Simulation summary

Crystal; Symmetry; Case; Theory; Remark; Result
CaPdGe; P21/c; (0 1 0) face, 8.6 Å thick film; DFT (PBEsol); -; surface energy σ 1.1 J m-2
Cs5H4Br; C2/m; (1 1 0) face, 13.0 Å thick film; BEEF-vdW; -; E_vac − E_CBM 1.6 eV
In3GaTeSe3; -; 2D slab; DFT (r2SCAN); doubtful; E_vac − E_CBM 4.4 eV
YSc2WHf3N8; C2/m; -; OFR2; -; N(E) within ~0.4 eV of EF 0.300 states/eV per atom
SrMnTeO6; P312; neutral V_O center, 27-atom supercell, referenced to the pure elements; DFT (PBEsol); -; formation energy E_f 3.0 eV
cubic perovskite SrFeO3; Pm-3m; neutral V_Fe center, cell size N_atoms = 35; hybrid DFT (HSE06); -; "N(E) within ~0.4 eV of EF 0.113 states/eV per atom; spin polarisation near the Fermi level 17.40 %; net spin magnetic moment per cell 20 μ_B; largest atomic spin magnetic moment 3.049 μ_B"
YFe4As2; P42/mnm; -; DFT (r2SCAN); doubtful; atomic volume 15 Å³ per atom
Ni2AuSe3; P-3m1; In_Au center, sublattice concentration 1/6; DFT (r2SCAN); -; substitution energy E_sub -1.3 eV